DFT results

ωB97X-D3(BJ) run on gaseous IrO3, name: iridium trioxide finished: Ir Hirshfeld charge = 0.64 e, least positive Hirshfeld charge at a single O center = -0.22 e, most positive Hirshfeld charge on a single O atom = -0.20 e, Hirshfeld spin density on Ir = 0.36, lowest Hirshfeld spin population (Nα − Nβ) on one O atom = -0.27, maximum Hirshfeld net spin (α − β) at any one oxygen centre = 0.46
ωB97X-D3(BJ) run on gaseous IrCp(NMe3), name: (cyclopentadienyl)(trimethylamine)iridium finished: Ir Hirshfeld charge = -0.07 e, q_Hirshfeld(Cp) = -0.16 e, Hirshfeld charge on the trimethylamine ligand = 0.24 e, Hirshfeld spin density on Ir = 1.52, Hirshfeld spin population on the Cp ligand = 0.35, Hirshfeld spin population on the trimethylamine ligand = 0.12
ωB97X-D3(BJ) run on gaseous IrCp(C2H4)⁻, doublet, anion of: (cyclopentadienyl)(ethylene)iridium finished: Ir Hirshfeld charge = -0.03 e, q_Hirshfeld(Cp) = -0.50 e, Hirshfeld group charge of the ethene (C2H4) moiety = -0.47 e, Hirshfeld spin density on Ir = 0.75, Hirshfeld spin population on the Cp ligand = 0.18, Hirshfeld spin population on the ethylene ligand = 0.07
ωB97X-D3(BJ) run on gaseous Ir(allyl)(CO)3, name: (allyl)tricarbonyliridium finished: Ir Hirshfeld charge = 0.07 e, Hirshfeld charge of the allyl group = -0.05 e, least positive net Hirshfeld charge on one coordinated CO = -0.01 e, highest Hirshfeld charge on any carbonyl ligand = 0.00 e
ωB97X-D3(BJ) run on gaseous Ir(NO)⁻, doublet, anion of: nitrosyliridium finished: Ir Hirshfeld charge = -0.63 e, Hirshfeld charge on the nitrosyl ligand = -0.37 e, Hirshfeld spin density on Ir = 0.88, Hirshfeld spin population on the nitrosyl ligand = 0.12
ωB97X-D3(BJ) run on gaseous Ir(NMe2)3, name: tris(dimethylamido)iridium finished: Ir Hirshfeld charge = 0.19 e, stockholder (Hirshfeld) charge on each dimethylamido ligand = -0.06 e
ωB97X-D3(BJ) run on gaseous IrCl(OH)⁺, singlet, cation of: chloro(hydroxo)iridium (remark: a ground state's spin is unsure) finished: Ir Hirshfeld charge = 0.62 e, Cl Hirshfeld charge = 0.20 e, OH group charge (Hirshfeld) = 0.18 e
ωB97X-D3(BJ) run on gaseous IrI3, name: iridium triiodide (remark: a ground state's spin is unsure) finished: Ir Hirshfeld charge = 0.10 e, partial charge per I atom (Hirshfeld) = -0.03 e
ωB97X-D3(BJ) run on gaseous Ir(allyl)2⁻, singlet, anion of: bis(allyl)iridium finished: Ir Hirshfeld charge = -0.05 e, Hirshfeld charge on each allyl ligand = -0.48 e
ωB97X-D3(BJ) run on gaseous Ir(PH3)⁻, triplet, anion of: (phosphine)iridium (remark: a ground state's spin is unsure) finished: Ir Hirshfeld charge = -0.80 e, net Hirshfeld charge of the phosphine fragment = -0.20 e, Hirshfeld spin density on Ir = 1.91, Hirshfeld spin on the phosphine ligand = 0.09
ωB97X-D3(BJ) run on gaseous IrFCl2⁺, doublet, cation of: dichlorofluoroiridium (remark: a ground state's spin is unsure) finished: Ir Hirshfeld charge = 0.62 e, F Hirshfeld charge = -0.03 e, least positive Hirshfeld charge at a single Cl center = 0.18 e, most positive Hirshfeld charge on a single Cl atom = 0.23 e, Hirshfeld spin density on Ir = 0.74, Hirshfeld spin density on F = 0.11
ωB97X-D3(BJ) run on gaseous IrO(OH)⁻, doublet, anion of: hydroxooxoiridium finished: Ir Hirshfeld charge = -0.28 e, Hirshfeld charge on the terminal O atom bonded to the central Ir = -0.42 e, OH group charge (Hirshfeld) = -0.30 e, Hirshfeld spin density on Ir = 0.68, Hirshfeld spin on the terminal O bound directly to the central Ir = 0.27, OH ligand Hirshfeld spin population = 0.05
ωB97X-D3(BJ) run on gaseous Ir(thd)(CO)⁺, doublet, cation of: carbonyl(2,2,6,6-tetramethyl-3,5-heptanedionato)iridium finished: Ir Hirshfeld charge = 0.57 e, Hirshfeld charge on the 2,2,6,6-tetramethyl-3,5-heptanedionato ligand = 0.26 e, CO ligand charge (Hirshfeld) = 0.16 e, Hirshfeld spin density on Ir = 0.98, Hirshfeld spin population on the 2,2,6,6-tetramethyl-3,5-heptanedionato ligand = 0.01, Hirshfeld spin population on the carbonyl ligand = 0.00
ωB97X-D3(BJ) run on gaseous Ir(hfac)(CO), name: carbonyl(hexafluoroacetylacetonato)iridium finished: Ir Hirshfeld charge = 0.16 e, Hirshfeld charge on the hexafluoroacetylacetonato ligand = -0.15 e, CO ligand charge (Hirshfeld) = -0.01 e
ωB97X-D3(BJ) run on gaseous Ir(CO)(CNMe)⁺, singlet, cation of: carbonyl(methyl isocyanide)iridium (remark: a ground state's spin is unsure; the ion may have a lower form) finished: Ir Hirshfeld charge = 0.44 e, CO ligand charge (Hirshfeld) = 0.16 e, Hirshfeld charge on the methyl isocyanide ligand = 0.40 e
ωB97X-D3(BJ) run on gaseous IrF2(NH2), name: amidodifluoroiridium finished: Ir Hirshfeld charge = 0.32 e, partial charge per F atom (Hirshfeld) = -0.21 e, Hirshfeld partial charge on the amido ligand = 0.11 e
ωB97X-D3(BJ) run on gaseous Ir(acac)3⁻, doublet, anion of: tris(acetylacetonato)iridium (remark: the ion is at best metastable) finished: Ir Hirshfeld charge = 0.42 e, least positive Hirshfeld charge on one acetylacetonato ligand = -0.86 e, most positive Hirshfeld charge on one acetylacetonato ligand = -0.27 e, Hirshfeld spin density on Ir = 0.03, lowest Hirshfeld spin population on one acetylacetonato ligand = 0.00, highest Hirshfeld spin population on one acetylacetonato ligand = 0.97
ωB97X-D3(BJ) run on gaseous IrH(CO)3, name: tricarbonylhydridoiridium finished: Ir Hirshfeld charge = -0.07 e, H Hirshfeld charge = -0.07 e, least positive net Hirshfeld charge on one coordinated CO = 0.01 e, highest Hirshfeld charge on any carbonyl ligand = 0.07 e
ωB97X-D3(BJ) run on gaseous IrCp(CO)(OH2)⁻, doublet, in loosely held pieces, anion of: aqua(carbonyl)(cyclopentadienyl)iridium finished: Ir Hirshfeld charge = -0.11 e, Hirshfeld spin density on Ir = 0.70
ωB97X-D3(BJ) run on gaseous IrCl2(OH)⁺, doublet, cation of: dichloro(hydroxo)iridium finished: Ir Hirshfeld charge = 0.55 e, partial charge per Cl atom (Hirshfeld) = 0.17 e, OH group charge (Hirshfeld) = 0.11 e, Hirshfeld spin density on Ir = 0.68, Hirshfeld spin on each Cl = 0.17, OH ligand Hirshfeld spin population = -0.01